Computed values

α-cristobalite SiO2(101) with 4.9 single silanols per nm², reaction O-Al(iBu)2* → O-AlH(iBu)* + Me2C=CH2 (β-hydride elimination; following O-H* + Al(iBu)3 → O-Al(iBu)2* + isobutane; the grafted Al is bonded to one O and one OH of the surface), 1.63 nm² cell | rev-vdW-DF2//r2SCAN+rVV10 (remark: not checked against measurements; a higher saddle may lie on the way) | activation barrier 1.62 eV | reverse barrier (from the adsorbed products) 0.53 eV
hydroxylated m-HfO2(-111) with terminal and bridging OH coverages of 2.3 and 2.3 nm⁻², C atom (in C2H6GaO; bonded to 2 H, C and Ga) of the adsorbed product of the step O-GaEt2* + H2O → O-GaEt(OH)* + C2H6 (earlier: GaEt3 binds at O-H and loses Et as C2H6), adsorbate coverage of 0.76 per nm² | PBEsol ΔSCF on r2SCAN+rVV10 geometries (remark: its lab check passed, but had no case like this; the product may have lower forms) | core-level C 1s binding energy (from the vacuum level of the adsorbate-free surface, calibrated to one measured line) 289.69 eV
β-Ga2O3 [C2/m], Mo on Ga's site, on the Ga site with 4 O neighbours at a mean 1.84 Å, net spin 0 μB at charge +3 and 1 μB at charge +2, in a metastable form at charge +2 | HSE06 | mass-weighted displacement ΔQ between the charge states (+3/+2) 3.20 amu^½ Å | largest displacement of an atom between the charge states (+3/+2) 0.22 Å
reaction AlH2(iPr-amd)* → AlH(iPr-amd)* + H* on Al/Cu-terminated η2-CuAl(001) (axes b < c < a), iPr-amd: N,N'-diisopropylacetamidinate | rev-vdW-DF2 (remark: this method missed its lab check) | activation barrier from the adsorbed reactant 0.99 eV | energy of the transition state relative to the gas-phase reactant -1.17 eV
HF attack on the Si-O bond of the SiF3-OAl(OH)3⁻ cluster, a model of Al silicate, in water, associative attack at 1 molar etchant, with 3 more water molecules included explicitly | ωB97M-V/SMD//B3LYP-D4 (remark: this method missed its lab check; includes the metal's uptake of water; the metal may hold too few waters; forms with a further bridge, which can be much lower, were left out) | Gibbs energy of the reactant complex relative to the separated reactants (25 °C) 4.4 kJ/mol | Gibbs energy of the first transition state relative to the separated reactants (Si-F forms, 25 °C) 20.3 kJ/mol | Gibbs energy of the first intermediate relative to the separated reactants (adduct, 25 °C) -11.0 kJ/mol | Gibbs energy of the second transition state relative to the separated reactants (2 H transfers, 25 °C) 6.6 kJ/mol | Gibbs energy of the second intermediate relative to the separated reactants (adduct, 25 °C) -2.7 kJ/mol | Gibbs energy of the third transition state relative to the separated reactants (Si-O forms, 25 °C) 8.4 kJ/mol
exchange reaction HfHF3(g) + BH3(g) → HfH2F2(g) + BH2F(g) | collision-limit rate theory on CCSD(T)//ωB97X-D3(BJ) (remark: not checked against measurements; no saddle was found, and the real rate may be far lower; the pair may be trapped as a complex) | log10 of an upper bound on the rate constant in cm³ molecule⁻¹ s⁻¹ (100 °C, high-pressure limit) -20.5 | log10 of an upper bound on the rate constant in cm³ molecule⁻¹ s⁻¹ (200 °C, high-pressure limit) -18.0 | log10 of an upper bound on the rate constant in cm³ molecule⁻¹ s⁻¹ (300 °C, high-pressure limit) -16.3 | log10 of an upper bound on the rate constant in cm³ molecule⁻¹ s⁻¹ (400 °C, high-pressure limit) -15.1
manganese substituted for silicon at the (101) twin boundary in MnP-structured NiSi, Si substitutional site, 1.8 Å off the boundary plane, 1 solute/1.01 nm² | r²SCAN (remark: not checked against measurements) | segregation energy from a substitutional site in bulk NiSi (negative if bound) -0.07 eV
amorphous phase of In-Ga-Zn-O with 1:1:2 cation stoichiometry, O atom (neighbours Ga at 1.89 Å (which has 4 O), Zn at 2.01 Å (4 O), Zn at 2.02 Å (4 O), Zn at 2.20 Å (4 O); 2.74 Å from the defect) at an O vacancy holding two H (charge 0; as two H on metals; the missing O was bonded to 1 In, 1 Ga and 2 Zn; nearest metals In at 2.1 Å, Zn at 2.1 Å, Zn at 2.1 Å, Ga at 2.5 Å and Zn at 3.4 Å) | r²SCAN (remark: not checked against measurements; a learned potential made the glass; with the core hole its sign may differ) | initial-state O 1s binding-energy shift (relative to its element's mean in the defect-free film) 0.33 eV | initial-state O 1s binding-energy shift (relative to the same atom without the defect) 0.57 eV
wurtzite AlN, Ca_Al–Zn_Al, charge -1, spin 1/2, about Cs symmetry, nucleus: Al with 4 N at 1.86 to 1.89 Å, 1.86 Å from the atom with the most spin, mean of 2 alike | DD-PBE0 on HSE06 geometries (remark: the isotropic part lacks core polarization) | isotropic ²⁷Al hyperfine coupling a -28.0 MHz | axial ²⁷Al hyperfine coupling b (A∥ = a + 2b) 0.85 MHz
cobalt silicide (CoSi2) [Fm-3m], Ir diffusion by exchange with a vacancy, Co-site substitutional–vacancy pair, vacancy also on the Co site | r²SCAN | Bader charge of Ir (in the lowest state) -2.56 e | magnetic moment of Ir (in the lowest state) 0 μB | relaxation volume (in the lowest state) 4.1 Å³ | shortest Ir-Si distance (in the lowest state) 2.39 Å
H diffusion toward the bulk at the Mo/Si-terminated (110) face of MoSi2 in its tetragonal form, H areal density 1.9 nm⁻², initial state: most stable subsurface site ≤ 2.15 Å deep, final state: most stable site 2.15–4.3 Å deep, no tunneling | BEEF-vdW + harmonic transition-state theory on rescaled rev-vdW-DF2 geometries and vibrations (remark: not checked against measurements) | log10 of the rate constant in s⁻¹ (200 °C) 6.6 | log10 of the rate constant in s⁻¹ (300 °C) 7.8 | log10 of the rate constant in s⁻¹ (400 °C) 8.6
reaction Al(CH3CH(CH2)CH3)3I* + ZrI3* → Al(CH3CH(CH2)CH3)2I* + Zr(CH3CH(CH2)CH3)I3* on Al-terminated D023-ZrAl3(110) | harmonic transition-state theory on r2SCAN+rVV10//rev-vdW-DF2 (remark: the same calculation in rev-vdW-DF2 missed its lab check on barriers) | log10 of the backward rate constant in s⁻¹ (300 °C, per site at unit coverages) -3.6
GaAl3P4 [P-43m], B on P's site, an ordered alloy | r²SCAN | Bader charge of the B atom (defect charge +1) -1.44 e | Bader charge of the B atom (defect charge 0) -1.77 e | Bader charge of the B atom (defect charge -2) -2.45 e
reaction Ni(dmap)2* → Ni(CH3N(CH3)CH2C(CH3)O)(dmap)* + H* on Al/Ni-terminated NiAl(110) precovered with 4.9 Al(CH3) per nm², 1.64 nm² cell, dmap: 1-dimethylamino-2-propoxide | optB88-vdW//rev-vdW-DF2 (remark: this method puts whole depositions too far uphill; the layer rearranges into a higher form than its reference, and a lower one may exist; an adsorbed state may be short-lived; close to its periodic image, so may depend on the cell's size) | reaction energy (each species adsorbed separately) 0.61 eV
*IrCl3 → *IrCl2 + *Cl on CH3*-precovered Ir(111), 7.8 CH3* nm⁻², 1.03 nm² of surface per periodic cell | harmonic transition-state theory on optB88-vdW//rev-vdW-DF2 (remark: the same calculation in rev-vdW-DF2 missed its lab check on clean surfaces' barriers; may be too fast, as any rise to the separated fragments isn't counted) | log10 of the forward rate constant in s⁻¹ (200 °C) 7.9 | log10 of the forward rate constant in s⁻¹ (300 °C) 8.8 | log10 of the forward rate constant in s⁻¹ (400 °C) 9.5 | log10 of the reaction probability per collision from the gas (300 °C, if the layer doesn't block it) 0.0
wet-etch step in which aqueous HF2⁻ and NH4⁺ together break the Si-O bond of the SiO2 model Si(OSiH3)(OH)F-OSiH3, with 3 extra waters treated explicitly, 1 mol L⁻¹ preassembled etchant, via an associative path other than the lowest path identified | PBE0-D3(BJ)/SMD//B3LYP-D4 (remark: this method missed its lab check) | Gibbs energy barrier at 25 °C (largest rise from the reactants or any minimum reached first) 51.2 kJ/mol
protolysis reaction ZrCl4(g) + CH3CH(CH3)OH(g) → Zr(CH3CH(CH3)O)Cl3(g) + HCl(g) | ωB97X-D3(BJ) | Zr-O distance (new bond in the first product) 1.86 Å | Zr-O Mayer bond order (new bond in the first product) 1.09 | Hirshfeld charge on the Zr in the first product 0.68 e | H-Cl distance (new bond in the second product) 1.28 Å | H-Cl Mayer bond order (new bond in the second product) 0.99
amorphous InGaZnO4 with 6.9 OH per nm², loss peak (mostly the antisymmetric N-C stretch of CH2 bonded to C and N) in the infrared difference spectrum (after less before, reacting groups only, field normal to the surface, 20 cm-1 line width) of the step O-H* + O-SiH2(NEt2)* → (O)2SiH2* + HNEt2 (earlier: SiH2(NEt2)2 binds at O-H and loses NEt2 as HNEt2), 1.2 nm² cell | r2SCAN+rVV10 (remark: not checked against measurements; one small patch, and a learned potential made the glass; the product may have lower forms) | infrared intensity lost (per cell, as that of one line of the same height) 16 km/mol
the reaction SiCl3I* → SiCl2I* + Cl* on Si/Ti-terminated C54-TiSi2(131) (axes a < b < c) | harmonic transition-state theory on rev-vdW-DF2 (remark: this method missed its lab check on barriers; it probably has a faster way to split; further bonds break past the saddle) | log10 of the backward rate constant in s⁻¹ (300 °C, per site at unit coverages) -1.9 | log10 of the reaction probability per collision from the gas (300 °C) 0.0
o-Hf0.5Zr0.5O2(100)/a-SiO2 heterostructure, Si atom (bonded to 3 O at 1.63 to 1.70 Å and 1 Al at 2.53 Å; bonded to the added Al; at the interface) at an O vacancy with 2 Al in place of Hf and Zr beside it (charge -2; 1.0 Å into the orthorhombic Hf0.5Zr0.5O2 from the interface) in a stack | r2SCAN ΔSCF on HSE06 geometries (remark: atoms' shifts narrowly missed their lab check; one small model of the interface; the alloy is an ordered stand-in; the frozen core made Si's shifts 12% too large in test molecules) | core-level Si 2p binding-energy shift (relative to the mean line inside the amorphous SiO2 without the defect) -2.16 eV
alpha-Al2O3 [R-3c], Ca on Al's site next to Cl on O's site, charge +1, spin 1/2, about C1 symmetry, nucleus: O with 3 Al at 1.85 to 1.94 Å, 1 Ca at 2.09 Å and 1 O at 2.09 Å, 2.09 Å from the atom with the most spin | HSE06 | net p spin on the atom (in its PAW sphere) 0.346 electrons
gas-phase dissociative ionization e⁻ + Co(CO)2(NO)(NMe3) → Co(CO)2(NO)⁺ + NMe3 + 2 e⁻ | PBE0-D3(BJ)//ωB97X-D3(BJ) (remark: not checked against measurements) | thermochemical threshold energy at 0 K 8.67 eV
amorphous phase of In-Ga-Zn-O with 1:3:6 cation stoichiometry, O atom (bonded to 2 Ga and 1 Zn; 2.79 Å from the defect) at an O vacancy holding one H (charge -1; as H on metal; the missing O was bonded to 1 Ga and 3 Zn; nearest metals Zn at 1.9 Å, Zn at 2.0 Å, Ga at 2.1 Å, Zn at 2.7 Å and Ga at 2.8 Å) | r²SCAN (remark: such values missed their lab check; a learned potential made the glass; metals trap two of the electrons, and in HSE06 such forms are almost never as stable as charge +1) | quadrupole coupling C_Q of ¹⁷O 4.90 MHz | field-gradient asymmetry η 0.49
Mo(110)/w-Al0.67Sc0.33N(0001)/Mo(110) capacitor in short circuit, 8 cation planes thick, ordered alloy with zigzag chains of the rarer cation, bcc Mo strained to fit the film, single domain, with Si in place of all the outermost cations at its top interface, polarized away from the top interface, planes counted from the interface that the polarization points away from | r2SCAN+rVV10 (remark: not checked against measurements; an interface reacted) | out-of-plane polar cation-anion offset in cation plane 1 0.29 Å | out-of-plane polar cation-anion offset in cation plane 2 0.49 Å | out-of-plane polar cation-anion offset in cation plane 3 0.52 Å | out-of-plane polar cation-anion offset in cation plane 4 0.52 Å | out-of-plane polar cation-anion offset in cation plane 5 0.52 Å | out-of-plane polar cation-anion offset in cation plane 6 0.52 Å